Simulation summary

formula; symmetry; case; method; remark; E_surf [J/m2]
Se2S; C2; (310) surface; r2SCAN+rVV10; -; 0.20
Ag3NSeO3; R3c; (10-14) surface; DFT-r2SCAN; may be polar; 0.61
ordered PtSe0.25S0.75 (110) surface; P2; -; DFT-r2SCAN; -; 1.04
Ag2HgGeTe3S (010) surface; Cm; -; r2SCAN+rVV10; -; 0.44
ordered CdTe0.5S0.5 (001) surface; P-4m2; -; DFT-r2SCAN; -; 0.37
CaNi2O4; Pbcm; (100) surface; DFT-r2SCAN; -; 0.98
MgZn2NF3 (112) surface; P4/mmm; -; DFT-r2SCAN; may be polar; 1.25
SmHfZr4GeNbO16; P2221; (122) surface; DFT-r2SCAN; -; 1.35
double perovskite Cs2AgGaBr6 (100) surface; -; -; r2SCAN+rVV10; -; 0.22
CaSiN2 (102) surface; I-42d; -; DFT-r2SCAN; -; 1.90
BaNbVO6 (110) surface; Pmc21; -; r2SCAN+rVV10; -; 0.71
MoBeSi; Fdd2; (130) surface; DFT-PBEsol; -; 2.43
double perovskite Ba2ScTaO6 (100) surface; -; -; DFT-r2SCAN; -; 1.23
Ti5N2 (112) surface; C2/c; -; DFT-r2SCAN; -; 2.27
Pb2FeRuO6 (02-21) surface; R3; -; DFT-r2SCAN; -; 0.82
PdSiS3; C2/m; (201) surface; r2SCAN+rVV10; -; 0.19
CsRbCd2Br6 (10-11) surface; R32; -; r2SCAN+rVV10; -; 0.30
Ag3Sn3Ge2P6 (111) surface; I-43m; -; r2SCAN+rVV10; may be polar; 0.92
Ir6Bi5S2 (10-14) surface; R-3m; -; DFT-r2SCAN; -; 0.45
ZnSnN2 (001) surface; P-4m2; terminated at a different atomic plane; DFT-r2SCAN; may be polar; 1.44
Ta5Al3 (001) surface; P-4m2; -; DFT-r2SCAN; -; 2.21
Y4Si3H4Br4F10; C2/m; (010) surface; DFT-r2SCAN; -; 0.34
V2MoN3 (10-11) surface; P-6m2; -; DFT-r2SCAN; -; 2.73
Cr3Al2Ge4 (311) surface; Pmmn; -; DFT-r2SCAN; -; 1.19
LiScIrSb; F-43m; (331) surface; DFT-r2SCAN; may be polar; 1.25
LuTiTaO6 (310) surface; Pna21; -; DFT-r2SCAN; -; 1.19
LiCdTiNbO6 (010) surface; Pc; -; DFT-r2SCAN; -; 0.91
NiSb2O6; P42/mnm; (110) surface; r2SCAN+U; -; 1.39
scheelite-type ZrGeO4 (114) surface; -; -; DFT-r2SCAN; -; 1.32
Sb2TeS2 (01-18) surface; R3m; -; r2SCAN+rVV10; -; 0.29
Sr2NbO4; I4/mmm; (001) surface; DFT-PBEsol; -; 0.80
Zr2CI2; P3m1; (0001) surface; r2SCAN+D4; -; 0.12